Compound	Symmetry	System	Functional	Remark	CBM depth below vacuum [eV]
monoclinic Cu₂SnS₃	-	(010) facet, 5.7 Å film	r²SCAN+rVV10	-	4.96
Mg₂HgZn₂Te₅	R3m	(112̄0) facet, 6.8 Å film	RPBE	-	3.39
Mg₄CaZnCl₁₂	-	two-dimensional structure	r2SCAN meta-GGA	-	2.87
InGaSe2	P-3m1	sheet, 1 layer	DFT-LDA	doubtful	4.82